DFT results

| formula | space group | system | method | result |
|---|---|---|---|---|
| GeMoO5 | Pmn21 | -1.5% uniaxial strain along [010] | PBEsol | a-axis length 3.717 Å; length of lattice vector b 3.630 Å; c-axis length 12.55 Å; crystallographic density D_x 4.873 g/cm^3; nearest-neighbor distance averaged over all atoms 1.835 Å; distance from germanium to the closest atom in its first coordination shell 1.815 Å |
| TiZrSi₂ | Pmmm | P = 2 GPa | PBEsol | a-axis length 3.750 Å; length of lattice vector b 3.850 Å; c-axis length 4.317 Å; crystallographic density D_x 5.202 g/cm^3; nearest-neighbor distance averaged over all atoms 2.687 Å; distance from zirconium to the closest atom in its first coordination shell 2.687 Å |